Simulation summary

According to DFT (PBE), BaSrNb2O6 (No. 123) (-2.25% biaxial strain in the (001) plane, other dimensions held) has a density of states at the Fermi energy of 0.247 states/eV per atom.
At the DFT (PBE) level, HfZrO4 (P-4m2) (at 3 GPa) shows an effective mass of electrons of 0.86 m0.
At the DFT (PBEsol) level, CuInSe2 (No. 160) shows a D(E) averaged from about 0.2 eV below to about 0.2 eV above EF of 0.129 states/eV per atom.
According to DFT (LDA), wurtzite SiGe (No. 186) has an energy difference ΔE with respect to the Cm phase of 14.56 meV/atom.
According to RPBE, MnSe (P63/mmc) (remark: not the ground state) has a net spin moment of 1.97 μ_B/atom.
At the DFT (PBE) level, Ba2SnPbO6 (No. 123) (P4/mmm order with 33% unlike pairs) shows a calculated Eg of 0.00 eV.
In the lab, GeSb4Te7 (P-3m1) shows a density of 6.503 g/cm³ (trigonal, calculated from lattice parameters) and a = 4.21, c = 23.65 Å (hexagonal). According to rev-vdW-DF2, hexagonal GeSb4Te7 (P-3m1) has a crystallographic density Dx of 6.353 g/cm^3, a mean nearest-neighbour distance of 3.032 Å, a lattice constant a of 4.303 Å, a lattice constant c of 23.68 Å and a mean distance between the antimony site and the 6 closest atoms of 3.106 Å.
At the MACE-MPA-0+D3(BJ) (machine-learned potential) level, MgZn4O5 (No. 160) shows a single-crystal elastic constant C44 of 35.60 GPa.
According to DFT (PBE), YVCoAu (No. 38) has a heat of formation of -0.05 eV per atom.
At the EAM (force field) level, Fe6Co6PtNi (No. 99) (+3% uniaxial strain along [100]) shows a strain energy per atom of 2.224 meV/atom and a uniaxial stress σ (positive in tension) of 2.020 GPa.
At the PBE+D3(BJ) level, In9Al2GaTe3Se9 (P31m) (+2% biaxial strain in the (0001) plane) shows a strain energy per atom of 5.560 meV/atom and a half-trace of the in-plane stress tensor (compression negative) of 1.438 GPa.
At the DFT (LDA) level, Zn2GaAl3O8 (No. 8) (-4.5% biaxial strain in the (010) plane, other dimensions held) (remark: doubtful) shows a harmonic mean of the directional hole effective masses of 1.622 m0.
According to DFT (LDA), Na2Zn3Te4 (No. 215) has an effective mass of electrons of 0.09 m0.
According to vdW-DF-C09, ScSb3SeTe5 (No. 6) has an effective mass of electrons of 0.22 m0.
At the DFT (r2SCAN) level, HgZnGa4S8 (No. 5) (at 6 GPa) shows a calculated direct gap Eg,dir of 2.351 eV.
According to DFT (PBEsol), VN (No. 225) (at 9 GPa) (remark: without LO-TO splitting) has a maximum zone-center phonon frequency (no LO-TO splitting) of 424 cm^-1.